Relaxed structures from a DFT study of an O vacancy near the interface of amorphous HfO2 on monolayer WSe2

They can include metastable forms and reference structures, such as a clean host or a free molecule. Learned potentials proposed many of the starting structures, and made any amorphous part.

A periodic cell (H8Hf50O103Se32W16, charge +1, net moment 1 μB), relaxed in r2SCAN+rVV10:
209
Lattice="13.1978 0 0 0 11.4296 0 0 0 20.1295" pbc="T T T"
Se 5.293 0.74 1.538
Se 8.606 6.445 1.535
Se 8.619 0.698 1.572
Se 11.926 0.708 1.595
Se 3.612 3.521 1.64
Se 6.935 3.544 1.551
Se 10.29 3.543 1.565
Se 0.357 3.552 1.614
Se 1.996 6.421 1.634
Se 5.24 6.417 1.572
Se 11.926 6.413 1.589
Se 0.357 9.271 1.623
Se 6.962 9.319 1.579
Se 10.287 9.292 1.575
Se 1.997 0.683 1.659
Se 3.593 9.337 1.657
W 8.622 2.615 3.212
W 6.952 5.484 3.183
W 10.252 5.461 3.213
W 5.289 8.349 3.217
W 8.625 8.345 3.217
W 6.917 11.239 3.242
W 1.974 2.589 3.312
W 5.302 2.572 3.266
W 11.897 2.603 3.274
W 0.343 5.463 3.278
W 3.631 5.452 3.271
W 1.979 8.315 3.306
W 11.895 8.317 3.27
W 0.326 11.165 3.3
W 3.729 11.241 3.304
W 10.277 11.182 3.252
Se 5.314 6.437 4.848
Se 8.594 6.422 4.849
Se 8.606 0.724 4.901
Se 3.639 3.547 4.936
Se 6.99 3.583 4.859
Se 10.231 3.577 4.904
Se 1.984 6.403 4.948
Se 11.866 6.406 4.926
Se 3.679 9.284 4.934
Se 6.956 9.292 4.878
Se 10.238 9.277 4.926
Se 2.006 0.674 4.97
Se 11.886 0.707 4.955
Se 5.389 0.758 5.032
Se 0.317 3.572 4.957
Se 0.331 9.264 4.97
H 5.909 6.453 6.991
H 2.887 5.586 7.089
H 8.27 7.021 7.211
O 5.43 3.459 7.273
H 12.245 11.366 7.567
O 1.153 2.289 7.658
O 3.523 5.961 7.714
O 11.163 2.257 7.849
Hf 6.049 1.712 7.947
O 6.172 6.173 7.886
O 8.228 7.678 7.923
O 2.858 9.473 7.994
O 4.099 0.988 8.185
O 7.995 1.389 8.417
Hf 12.797 3.273 8.408
O 13.152 5.168 8.424
O 12.677 11.096 8.39
O 1.053 7.768 8.511
Hf 5.052 4.638 8.791
O 10.651 6.296 8.92
Hf 1.005 9.757 8.896
O 6.079 11.177 8.907
Hf 2.523 1.964 8.987
Hf 3.107 7.533 8.96
O 11.767 8.694 8.952
O 5.041 8.627 9.085
Hf 9.807 8.079 9.213
Hf 4.168 10.522 9.207
O 9.816 11.142 9.182
Hf 9.952 1.941 9.341
O 3.246 3.839 9.372
Hf 12.672 6.79 9.47
Hf 6.677 7.419 9.464
O 8.82 3.66 9.586
O 2.205 11.422 9.572
O 5.828 2.805 9.674
O 8.007 9.093 9.842
Hf 7.844 11.175 9.812
O 0.819 2.912 10.12
O 11.386 3.513 10.135
O 4.441 6.404 10.073
Hf 11.49 10.56 10.192
O 6.537 5.296 10.259
O 2.436 9.027 10.419
Hf 9.946 5.096 10.548
O 1.86 6.275 10.532
O 8.814 6.916 10.658
O 0.212 10.497 10.727
O 11.411 1.067 10.812
O 8.42 1.335 11.014
Hf 7.29 3.273 10.982
O 3.045 1.839 11.14
Hf 2.198 4.388 11.075
O 10.351 9.064 11.052
O 13.155 7.96 11.156
O 11.622 6.003 11.257
O 4.268 10.764 11.319
Hf 12.643 2.552 11.633
O 6.392 7.81 11.567
O 7.069 10.438 11.68
Hf 1.889 11.213 11.685
Hf 5.247 6.06 11.924
Hf 1.827 7.84 11.992
O 8.781 4.362 12.073
Hf 8.459 8.691 12.061
O 6.35 1.871 12.279
O 3.671 4.798 12.326
Hf 4.449 1.285 12.435
O 0.734 4.236 12.442
O 3.859 7.803 12.469
O 0.685 1.216 12.633
O 6.204 4.367 12.604
Hf 11.841 7.451 12.676
Hf 5.299 9.342 12.654
O 11.431 3.247 12.963
O 1.545 9.631 12.97
O 9.205 10.442 13.085
Hf 7.666 0.428 13.151
O 9.864 7.79 13.344
O 2.988 0.258 13.388
O 0.635 7.165 13.55
O 12.038 9.327 13.575
O 5.601 11.265 13.618
O 8.581 2.179 13.75
O 7.108 8.797 13.74
O 3.704 2.567 13.913
Hf 7.806 4.16 13.902
O 11.69 5.974 14.149
O 5.214 6.308 14.136
O 7.98 6.137 14.218
Hf 1.884 1.632 14.45
Hf 10.472 2.449 14.369
Hf 0.486 5.195 14.405
Hf 4.378 4.369 14.461
O 2.608 5.562 14.64
O 4.712 9.031 14.673
Hf 10.406 9.903 14.666
O 10.81 0.529 14.809
Hf 0.527 9.558 14.774
O 0.589 3.176 14.859
O 6.269 3.787 15.134
O 9.509 4.137 15.141
Hf 9.887 6.344 15.109
O 7.624 0.048 15.168
Hf 6.73 7.498 15.242
Hf 3.49 7.312 15.319
O 1.305 11.325 15.365
Hf 5.599 10.756 15.607
O 10.268 8.208 15.845
O 1.844 8.452 15.781
O 12.152 10.12 15.975
O 11.489 2.605 16.139
O 2.287 2.133 16.442
O 0.117 5.223 16.397
O 4.234 4.045 16.523
O 5.198 7.123 16.476
O 8.148 6.821 16.569
O 6.644 9.362 16.642
O 9.729 10.579 16.731
O 6.021 1.105 16.756
O 10.589 5.55 16.816
O 3.968 11.071 16.815
Hf 11.481 0.467 16.906
O 8.113 2.782 17.038
Hf 0.202 3.191 17.009
Hf 8.252 0.69 17.052
O 2.937 6.612 17.111
Hf 6.206 3.432 17.167
Hf 10.077 3.633 17.344
Hf 1.96 0.112 17.394
O 12.632 7.89 17.385
O 0.096 1.119 17.53
Hf 10.769 8.82 17.728
O 10.008 1.487 17.846
Hf 1.558 7.907 17.934
Hf 3.191 3.14 18.084
O 6.449 5.15 18.101
Hf 12.25 5.995 18.163
O 11.877 3.922 18.32
Hf 4.76 6.456 18.307
O 1.424 9.898 18.273
Hf 5.016 0.542 18.497
O 1.383 3.649 18.494
Hf 8.367 6.631 18.509
O 8.805 8.686 18.587
O 11.643 10.502 18.592
O 7.317 0.017 18.65
O 5.166 2.623 18.7
Hf 6.91 9.429 18.666
O 3.06 1.147 18.769
O 10.564 7.04 18.796
O 9.051 4.648 18.911
H 12.568 10.405 18.878
O 6.506 7.474 19.005
O 3.526 8.003 19.018
O 3.577 4.979 19.142
O 0.772 6.498 19.057
O 5.107 10.122 19.188
H 2.667 5.311 19.296
H 3.93 8.862 19.279
H 8.418 4.123 19.424

A periodic cell (H8Hf50O103Se32W16, charge +2), relaxed in r2SCAN+rVV10:
209
Lattice="13.1978 0 0 0 11.4296 0 0 0 20.1295" pbc="T T T"
Se 6.956 3.572 1.545
Se 8.623 6.463 1.545
Se 2.003 0.724 1.645
Se 8.645 0.727 1.56
Se 11.941 0.728 1.607
Se 5.293 0.75 1.621
Se 0.371 3.581 1.613
Se 3.626 3.553 1.635
Se 10.306 3.569 1.563
Se 5.255 6.436 1.579
Se 11.941 6.443 1.589
Se 2.006 6.456 1.636
Se 0.377 9.303 1.628
Se 3.619 9.342 1.644
Se 6.979 9.331 1.578
Se 10.3 9.314 1.581
W 8.635 2.638 3.212
W 6.965 5.491 3.189
W 10.275 5.484 3.216
W 5.31 8.373 3.223
W 8.631 8.367 3.222
W 6.993 11.23 3.24
W 1.993 2.619 3.312
W 11.913 2.633 3.273
W 5.321 2.659 3.268
W 0.353 5.491 3.278
W 3.635 5.474 3.273
W 11.913 8.344 3.273
W 2.015 8.354 3.311
W 0.367 11.202 3.304
W 3.66 11.219 3.314
W 10.276 11.209 3.256
Se 8.61 6.439 4.848
Se 5.324 6.454 4.848
Se 11.902 0.729 4.945
Se 5.369 0.761 4.945
Se 8.631 0.752 4.909
Se 3.652 3.58 4.947
Se 7.012 3.615 4.868
Se 10.248 3.601 4.907
Se 1.993 6.435 4.946
Se 11.885 6.434 4.93
Se 3.7 9.294 4.95
Se 6.976 9.31 4.889
Se 10.254 9.301 4.926
Se 2.009 0.719 4.988
Se 0.332 3.601 4.956
Se 0.351 9.294 4.973
H 5.885 6.465 6.992
H 2.812 5.515 7.191
H 8.272 6.973 7.238
O 5.444 3.445 7.268
O 1.142 2.283 7.648
H 12.233 11.364 7.584
O 3.511 5.943 7.702
O 11.153 2.248 7.843
O 6.156 6.171 7.878
O 8.227 7.655 7.924
Hf 6.031 1.713 7.998
O 2.843 9.463 7.989
O 4.082 0.974 8.172
O 7.982 1.377 8.409
Hf 12.786 3.263 8.414
O 13.146 5.156 8.406
O 12.674 11.091 8.4
O 1.049 7.75 8.505
Hf 5.043 4.636 8.785
O 10.648 6.285 8.917
Hf 0.99 9.736 8.908
O 6.066 11.167 8.917
Hf 2.507 1.951 8.986
Hf 3.101 7.522 8.962
O 11.77 8.684 8.954
O 5.031 8.617 9.075
Hf 9.806 8.069 9.217
Hf 4.153 10.509 9.208
O 9.813 11.135 9.181
Hf 9.948 1.933 9.344
O 3.238 3.829 9.355
Hf 12.669 6.774 9.467
Hf 6.67 7.412 9.464
O 8.814 3.651 9.584
O 2.194 11.411 9.576
O 5.808 2.792 9.686
O 8.003 9.082 9.833
Hf 7.84 11.161 9.812
O 0.813 2.9 10.117
O 11.381 3.502 10.133
O 4.442 6.394 10.068
O 6.532 5.28 10.247
Hf 11.484 10.556 10.2
O 2.435 9.012 10.414
Hf 9.943 5.088 10.548
O 1.864 6.259 10.529
O 8.813 6.905 10.659
O 0.205 10.484 10.737
O 11.404 1.062 10.816
O 8.414 1.327 11.008
Hf 7.291 3.272 10.989
O 3.041 1.843 11.136
Hf 2.201 4.37 11.076
O 10.347 9.053 11.051
O 13.158 7.947 11.15
O 11.62 5.993 11.255
O 4.258 10.758 11.317
Hf 12.641 2.545 11.637
O 6.389 7.801 11.562
O 7.068 10.429 11.674
Hf 1.883 11.205 11.691
Hf 5.244 6.051 11.923
Hf 1.826 7.825 11.992
O 8.779 4.349 12.072
Hf 8.457 8.681 12.062
O 6.348 1.868 12.278
O 3.672 4.787 12.325
Hf 4.445 1.283 12.432
O 0.736 4.226 12.44
O 3.859 7.792 12.463
O 0.681 1.209 12.637
O 6.208 4.364 12.602
Hf 5.293 9.336 12.646
Hf 11.841 7.444 12.673
O 11.428 3.246 12.962
O 1.549 9.619 12.97
Hf 7.665 0.422 13.144
O 9.203 10.435 13.081
O 9.862 7.784 13.344
O 2.986 0.255 13.387
O 0.632 7.158 13.55
O 12.036 9.321 13.573
O 5.599 11.26 13.606
O 7.103 8.791 13.736
O 8.579 2.172 13.751
O 3.702 2.562 13.914
Hf 7.803 4.151 13.906
O 11.688 5.968 14.147
O 5.21 6.302 14.133
O 7.979 6.13 14.214
Hf 1.881 1.627 14.45
Hf 10.471 2.445 14.368
Hf 0.483 5.188 14.403
Hf 4.371 4.365 14.464
O 2.605 5.559 14.641
O 4.706 9.027 14.665
Hf 10.404 9.898 14.663
O 10.807 0.525 14.81
Hf 0.524 9.552 14.772
O 0.586 3.171 14.862
O 6.264 3.787 15.137
O 9.508 4.131 15.144
Hf 9.886 6.34 15.104
O 7.619 0.038 15.162
Hf 6.724 7.487 15.229
Hf 3.485 7.311 15.318
O 1.303 11.319 15.366
Hf 5.596 10.753 15.59
O 10.267 8.203 15.843
O 1.841 8.451 15.786
O 12.149 10.115 15.976
O 11.488 2.601 16.142
O 2.284 2.127 16.445
O 0.115 5.219 16.398
O 4.229 4.041 16.529
O 5.195 7.121 16.472
O 8.142 6.823 16.564
O 6.635 9.361 16.634
O 6.015 1.105 16.741
O 9.725 10.575 16.732
O 10.581 5.551 16.819
O 3.968 11.062 16.817
Hf 11.477 0.463 16.905
Hf 8.249 0.689 17.044
O 8.108 2.782 17.044
Hf 0.199 3.187 17.01
O 2.935 6.612 17.114
Hf 6.2 3.424 17.167
Hf 10.074 3.631 17.343
Hf 1.949 0.106 17.393
O 12.634 7.888 17.384
O 0.092 1.114 17.534
Hf 10.77 8.819 17.723
O 10.004 1.483 17.846
Hf 1.555 7.906 17.936
Hf 3.187 3.133 18.084
O 6.445 5.143 18.107
Hf 12.249 5.993 18.154
O 11.873 3.922 18.323
Hf 4.759 6.451 18.299
O 1.42 9.895 18.286
Hf 5.006 0.53 18.469
O 1.381 3.641 18.5
Hf 8.369 6.63 18.496
O 7.312 0.016 18.641
O 8.804 8.686 18.592
Hf 6.91 9.425 18.642
O 11.646 10.497 18.594
O 5.165 2.605 18.707
O 3.056 1.137 18.771
O 10.565 7.04 18.799
O 9.046 4.648 18.917
H 12.58 10.392 18.853
O 6.507 7.472 19.008
O 3.534 8.002 19.026
O 3.573 4.977 19.145
O 0.769 6.497 19.064
O 5.119 10.132 19.218
H 2.659 5.309 19.274
H 3.945 8.865 19.264
H 8.38 4.122 19.383

A periodic cell (H8Hf50O103Se32W16), relaxed in r2SCAN+rVV10:
209
Lattice="13.1978 0 0 0 11.4296 0 0 0 20.1295" pbc="T T T"
Se 6.997 3.485 1.543
Se 8.667 6.372 1.534
Se 2.037 0.625 1.627
Se 8.681 0.636 1.553
Se 11.975 0.637 1.594
Se 5.335 0.66 1.606
Se 0.407 3.487 1.592
Se 3.67 3.463 1.611
Se 10.342 3.483 1.556
Se 5.306 6.35 1.563
Se 11.983 6.341 1.588
Se 2.041 6.359 1.611
Se 0.408 9.211 1.598
Se 7.024 9.238 1.562
Se 10.335 9.223 1.572
Se 3.665 9.251 1.616
W 8.673 2.547 3.206
W 3.679 5.385 3.248
W 7.009 5.405 3.186
W 10.313 5.394 3.214
W 5.349 8.283 3.207
W 8.67 8.273 3.215
W 7.027 11.138 3.231
W 10.315 11.121 3.248
W 2.033 2.528 3.285
W 11.954 2.54 3.26
W 5.358 2.566 3.256
W 0.395 5.39 3.265
W 11.958 8.248 3.252
W 2.05 8.265 3.277
W 0.398 11.104 3.29
W 3.699 11.126 3.293
Se 5.359 6.362 4.834
Se 11.941 0.642 4.939
Se 5.396 0.668 4.934
Se 8.667 0.66 4.901
Se 0.382 3.5 4.941
Se 3.687 3.492 4.926
Se 7.047 3.521 4.862
Se 10.291 3.506 4.899
Se 2.034 6.349 4.917
Se 11.932 6.343 4.923
Se 8.651 6.352 4.854
Se 0.393 9.194 4.948
Se 3.726 9.201 4.93
Se 7.011 9.217 4.879
Se 10.301 9.209 4.912
Se 2.045 0.627 4.966
H 5.835 6.643 7.036
H 2.831 5.616 7.147
O 5.462 3.436 7.286
H 8.48 7.051 7.302
H 0.35 0.37 7.514
O 3.526 6.015 7.686
O 0.105 10.874 7.683
O 0.964 2.138 7.758
O 11.061 2.408 7.916
O 6.133 6.3 7.893
O 8.387 7.738 7.977
Hf 5.99 1.721 8.108
O 2.945 9.371 8.053
O 4.044 0.979 8.265
O 13.122 5.121 8.414
O 7.998 1.349 8.478
O 1.039 7.729 8.495
Hf 12.733 3.252 8.616
Hf 5 4.702 8.745
O 11.915 8.676 8.883
O 6.043 11.143 8.947
O 10.675 6.417 9.012
Hf 3.005 7.559 9.015
Hf 2.407 1.893 9.063
Hf 0.627 9.691 9.113
O 3.212 3.762 9.243
Hf 4.089 10.469 9.248
Hf 9.994 8.285 9.293
O 5.048 8.529 9.316
Hf 9.962 1.992 9.442
Hf 12.73 6.748 9.517
Hf 6.829 7.479 9.47
O 8.803 3.736 9.621
O 5.816 2.88 9.729
O 2.076 11.362 9.666
O 9.893 11.184 9.777
O 8.098 9.187 9.857
Hf 7.83 11.222 9.891
O 0.836 2.956 10.238
O 6.467 5.462 10.18
O 4.044 6.088 10.2
O 11.356 3.692 10.307
O 2.328 9.027 10.482
O 11.62 1.353 10.6
Hf 9.931 5.204 10.586
O 1.578 6.287 10.579
O 8.773 7.014 10.714
O 13.102 10.665 10.895
Hf 7.309 3.337 11.028
Hf 2.293 4.461 10.992
O 8.372 1.452 11.104
O 3.044 1.817 11.135
O 13.115 8.108 11.133
O 10.467 8.934 11.211
O 4.269 10.748 11.344
O 11.589 6.109 11.374
Hf 11.18 11.029 11.478
O 6.374 7.835 11.582
O 7.065 10.493 11.695
Hf 1.741 11.257 11.733
Hf 12.589 2.755 11.891
Hf 5.2 6.069 11.88
Hf 1.725 7.849 12.044
O 8.872 4.362 12.119
Hf 8.422 8.726 12.074
O 6.3 1.934 12.317
Hf 4.412 1.279 12.446
O 0.859 4.332 12.414
O 3.737 4.661 12.361
O 3.793 7.819 12.447
O 6.336 4.467 12.516
Hf 11.696 7.684 12.631
Hf 5.253 9.368 12.59
O 0.722 1.341 12.699
O 9.37 10.673 12.863
O 1.423 9.659 13.015
Hf 7.651 0.534 13.124
O 2.955 0.225 13.38
O 11.813 3.769 13.455
O 9.752 8.082 13.519
O 11.895 9.656 13.473
O 0.458 7.26 13.588
O 5.602 11.301 13.609
O 7.115 8.931 13.712
O 8.558 2.265 13.798
Hf 7.849 4.248 13.927
O 3.728 2.518 13.98
O 5.189 6.317 14.043
O 7.981 6.254 14.08
Hf 0.095 5.142 14.212
O 11.485 6.261 14.164
Hf 10.526 2.419 14.275
Hf 4.264 4.402 14.445
Hf 1.908 1.617 14.479
O 2.615 5.624 14.579
O 4.736 9.019 14.617
Hf 0.423 9.56 14.805
Hf 10.251 10.026 14.78
O 0.763 3.238 14.892
O 6.231 3.912 15.077
O 9.598 4.3 15.134
Hf 6.613 7.527 15.088
O 7.716 11.339 15.104
O 10.286 0.643 15.202
Hf 9.766 6.499 15.161
Hf 3.423 7.327 15.253
O 1.278 11.299 15.398
Hf 5.627 10.729 15.549
O 1.894 8.572 15.755
O 10.203 8.335 15.948
O 12.023 10.296 15.896
O 11.532 2.59 16.097
O 13.11 5.23 16.246
O 7.937 6.842 16.432
O 5.133 7.091 16.383
O 2.325 2.08 16.488
O 4.208 4.02 16.539
O 6.064 1.12 16.628
O 6.643 9.32 16.579
O 4.011 11.05 16.802
Hf 8.323 0.745 16.934
O 8.123 2.834 16.873
Hf 0.224 3.242 16.928
O 9.688 10.577 17.046
Hf 11.435 0.536 17.064
Hf 6.194 3.394 17.061
O 10.175 5.818 17.11
O 2.878 6.622 17.068
O 12.721 7.946 17.122
Hf 10.08 3.698 17.248
Hf 1.956 0.136 17.399
O 0.106 1.169 17.567
Hf 10.83 8.82 17.831
O 9.986 1.63 17.938
Hf 1.565 7.985 17.856
O 6.446 5.132 18.028
Hf 3.209 3.114 18.098
Hf 12.314 6.08 18.086
O 11.861 4.032 18.211
Hf 4.699 6.474 18.212
Hf 8.178 6.417 18.314
O 1.385 9.945 18.316
Hf 5.077 0.494 18.408
O 1.407 3.735 18.415
O 7.334 0.01 18.514
Hf 7.034 9.391 18.547
O 5.224 2.572 18.648
O 8.826 8.38 18.575
O 11.763 10.505 18.637
O 3.117 1.112 18.786
O 8.987 4.538 18.92
O 6.425 7.467 18.898
O 3.556 8.059 18.932
H 12.711 10.392 18.853
O 0.799 6.572 18.987
O 3.599 4.979 19.141
O 11.1 7.303 19.067
H 4.034 8.892 19.174
O 5.238 10.097 19.172
H 2.678 5.294 19.254
H 8.444 3.956 19.469

A periodic cell (H8Hf50O103Se32W16), relaxed in r2SCAN+rVV10:
209
Lattice="13.1978 0 0 0 11.4296 0 0 0 20.1295" pbc="T T T"
Se 5.27 0.725 1.404
Se 8.601 6.42 1.513
Se 8.598 0.65 1.602
Se 11.926 0.683 1.607
Se 0.354 3.519 1.621
Se 6.915 3.52 1.562
Se 10.283 3.511 1.574
Se 1.979 6.393 1.627
Se 5.232 6.412 1.559
Se 11.918 6.381 1.593
Se 0.343 9.242 1.62
Se 6.975 9.325 1.586
Se 10.295 9.256 1.577
Se 2.002 0.646 1.681
Se 3.623 3.493 1.655
Se 3.58 9.334 1.659
W 8.614 2.586 3.214
W 10.236 5.434 3.216
W 6.938 5.492 3.178
W 5.282 8.332 3.207
W 8.653 8.293 3.213
W 6.784 11.288 3.241
W 5.298 2.434 3.261
W 1.968 2.564 3.317
W 11.894 2.578 3.286
W 0.335 5.427 3.283
W 3.636 5.459 3.264
W 1.956 8.289 3.3
W 11.893 8.283 3.276
W 0.311 11.122 3.311
W 10.295 11.129 3.261
W 3.813 11.263 3.294
Se 6.963 3.56 4.832
Se 5.309 6.437 4.847
Se 6.961 9.297 4.848
Se 8.583 0.676 4.881
Se 3.659 3.524 4.915
Se 10.214 3.547 4.907
Se 1.981 6.378 4.944
Se 8.579 6.392 4.863
Se 11.858 6.37 4.931
Se 10.238 9.238 4.933
Se 3.672 9.283 4.916
Se 2.028 0.635 4.956
Se 11.882 0.678 4.971
Se 0.317 3.542 4.969
Se 0.329 9.228 4.981
Se 5.388 0.745 5.158
H 5.878 6.496 6.991
H 2.893 5.703 7.074
H 8.282 7.001 7.227
O 5.447 3.485 7.276
H 12.302 11.401 7.537
O 1.137 2.26 7.674
O 3.522 6.04 7.731
Hf 6.044 1.728 7.936
O 11.165 2.28 7.855
O 6.147 6.218 7.887
O 8.252 7.644 7.954
O 2.863 9.488 8.066
O 4.096 1.004 8.228
O 7.983 1.424 8.434
Hf 12.806 3.289 8.408
O 12.685 11.081 8.368
O 13.179 5.182 8.465
O 1.057 7.788 8.584
Hf 5.053 4.659 8.781
Hf 1.012 9.78 8.928
O 6.083 11.193 8.92
Hf 2.509 1.968 9.01
O 10.674 6.28 8.969
Hf 3.103 7.539 9.038
O 11.767 8.679 8.987
Hf 9.817 8.057 9.243
O 5.036 8.65 9.16
Hf 4.171 10.555 9.241
O 9.803 11.177 9.159
Hf 9.953 1.968 9.338
O 3.22 3.877 9.289
Hf 12.69 6.785 9.529
Hf 6.676 7.437 9.473
O 8.831 3.682 9.601
O 2.21 0.013 9.666
O 5.826 2.844 9.68
O 8.018 9.103 9.844
Hf 7.846 11.195 9.814
O 0.818 2.9 10.117
O 11.399 3.517 10.15
O 4.454 6.404 10.106
O 6.568 5.33 10.249
Hf 11.473 10.576 10.153
O 2.408 9.048 10.523
Hf 9.974 5.088 10.594
O 1.899 6.256 10.578
O 8.857 6.934 10.719
O 0.171 10.46 10.738
O 11.407 1.072 10.798
O 8.412 1.354 11.033
Hf 7.293 3.281 10.984
Hf 2.267 4.325 11.073
O 10.352 9.12 11.067
O 3.114 2.051 11.152
O 13.165 7.932 11.228
O 11.631 6.001 11.326
O 4.267 10.793 11.344
Hf 12.67 2.507 11.633
O 6.41 7.822 11.58
O 7.084 10.463 11.682
Hf 1.858 11.016 11.788
Hf 5.295 6.052 11.932
O 8.819 4.334 12.103
Hf 1.831 7.799 12.077
Hf 8.486 8.723 12.065
O 6.324 1.878 12.291
O 3.74 4.761 12.324
Hf 4.412 1.302 12.439
O 0.769 4.192 12.411
O 3.876 7.805 12.543
O 0.687 1.148 12.616
O 6.279 4.371 12.583
Hf 5.341 9.366 12.649
Hf 11.851 7.46 12.744
O 11.465 3.234 12.966
O 1.481 9.53 13.081
O 9.218 10.507 13.118
Hf 7.653 0.466 13.163
O 2.974 0.212 13.397
O 9.883 7.855 13.387
O 0.629 7.118 13.619
O 5.595 11.268 13.631
O 7.182 8.844 13.715
O 8.611 2.203 13.8
O 12.059 9.284 13.768
Hf 7.837 4.184 13.923
O 3.659 2.522 13.958
O 5.262 6.273 14.112
O 11.657 5.984 14.2
O 8.012 6.169 14.172
Hf 0.502 5.127 14.316
Hf 10.508 2.47 14.393
Hf 4.345 4.327 14.442
Hf 1.809 1.52 14.463
O 2.608 5.532 14.568
O 4.881 8.997 14.665
Hf 10.383 9.946 14.704
O 10.889 0.553 14.84
O 0.541 3.075 14.802
O 6.253 3.774 15.103
Hf 9.858 6.413 15.142
Hf 0.424 9.302 15.13
O 7.568 0.137 15.187
O 9.579 4.206 15.184
Hf 3.565 7.305 15.225
Hf 6.71 7.537 15.181
O 1.179 11.263 15.43
Hf 5.605 10.775 15.629
O 2.28 8.707 15.744
O 10.148 8.281 15.914
O 11.475 2.64 16.186
O 12.011 10.089 16.221
O 0.176 5.112 16.271
O 5.216 7.13 16.441
O 2.226 2.134 16.455
O 4.209 4.029 16.517
O 8.024 6.776 16.523
O 0.022 7.78 16.58
O 6.672 9.396 16.663
O 9.597 10.719 16.723
O 6.015 1.173 16.808
O 3.974 11.128 16.814
Hf 11.433 0.542 16.971
O 8.097 2.889 17.004
Hf 0.215 3.166 16.988
O 10.409 5.778 17.005
O 2.964 6.546 17.005
Hf 8.207 0.795 17.08
Hf 6.16 3.387 17.129
Hf 1.935 0.123 17.391
Hf 10.1 3.746 17.364
O 0.052 1.129 17.601
Hf 1.732 7.975 17.809
Hf 10.557 9.003 17.801
O 9.962 1.61 17.884
Hf 12.438 6.149 17.856
Hf 3.161 3.139 18.099
O 6.404 5.144 18.093
O 11.918 4.109 18.229
Hf 4.675 6.433 18.24
O 1.396 9.91 18.227
Hf 8.034 6.456 18.437
O 1.359 3.666 18.492
Hf 4.996 0.563 18.552
O 8.763 8.44 18.617
O 7.312 0.015 18.667
O 5.138 2.653 18.71
Hf 6.915 9.439 18.691
O 11.339 10.692 18.719
O 3.043 1.156 18.783
O 11.387 7.584 18.751
O 0.83 6.627 18.894
O 3.585 8.022 18.95
O 9.014 4.667 18.961
O 6.366 7.482 18.965
O 3.532 4.977 19.145
O 5.101 10.087 19.13
H 4.047 8.87 19.199
H 2.626 5.299 19.327
H 12.114 10.647 19.294
H 8.583 4.108 19.629
